We ran Boltzmann equation in the hybrid HSE06 on HfWRe2N6 (No. 38) (temperature: 300) and found that its mean ratio of phonon linewidth to phonon frequency at room temperature from the Boltzmann equation with HSE06 force constants is 0.31 % and its wave-like tunneling fraction of κ_L at room temperature from the Boltzmann transport equation with HSE06 is 0.44 %.
When GeO2 (No. 15) (temperature: 300) is calculated with Boltzmann equation in the hybrid HSE06, the mean ratio of phonon linewidth to phonon frequency at room temperature from the Boltzmann equation with HSE06 force constants is 6.20 % and the wave-like tunneling fraction of κ_L at room temperature from the Boltzmann transport equation with HSE06 is 54.00 %.
We ran Boltzmann equation in the hybrid HSE06 on rock-salt NiO (temperature: 300) and found that its mean ratio of phonon linewidth to phonon frequency at room temperature from the Boltzmann equation with HSE06 force constants is 1.52 % and its wave-like tunneling fraction of κ_L at room temperature from the Boltzmann transport equation with HSE06 is 0.36 %.
When beta-CuAlO2 is calculated with Boltzmann equation in the hybrid HSE06, the mean ratio of phonon linewidth to phonon frequency at room temperature from the Boltzmann equation with HSE06 force constants is 21.73 %.
When Cd4SiAs4 (P-421c) (temperature: 300) is calculated with Boltzmann equation in the hybrid HSE06, the mean ratio of phonon linewidth to phonon frequency at room temperature from the Boltzmann equation with HSE06 force constants is 13.39 %.